First-principles data

WC run on TaPbS2 (space group P63/mmc) (remark: doubtful) finished: density of states within about 0.4 eV of the Fermi level = 0.332 states/eV per atom